[r²SCAN+rVV10] F-covered amorphous Al2O3 (7.2 F atoms/nm²), ligand transfer F* + GeCl4 → Cl* + GeFCl3, which hands Cl to a top Al atom (originally bonded to 2 O and 2 F), periodic surface cell, 1.11 nm² in area (remark: one patch of a glass that a learned potential made; the surface is metastable, as it has a lower form): chlorine-aluminum distance in the transition-state geometry, for the bond that forms = 2.18 angstrom, germanium-fluorine distance in the transition-state geometry, for the bond that forms = 1.84 angstrom, interatomic Ge-Cl distance in the activated complex (bond cleaved by the reaction) = 2.78 angstrom, interatomic F-Al distance in the activated complex (bond cleaved by the reaction) = 1.94 angstrom, lower bound on the imaginary frequency of the first-order saddle point = 76 cm⁻¹
[r²SCAN+rVV10] α-AlF3(11-20) surface, ligand transfer F* + AlCl(CH3)2 → Cl* + AlF(CH3)2, which hands Cl to a top Al atom (originally bonded to 5 F), periodic surface cell, 1.39 nm² in area: chlorine-aluminum distance in the transition-state geometry, for the bond that forms = 2.20 angstrom, aluminum-fluorine distance in the transition-state geometry, for the bond that forms = 1.83 angstrom, interatomic Al-Cl distance in the activated complex (bond cleaved by the reaction) = 2.62 angstrom, interatomic F-Al distance in the activated complex (bond cleaved by the reaction) = 1.81 angstrom, lower bound on the imaginary frequency of the first-order saddle point = 84 cm⁻¹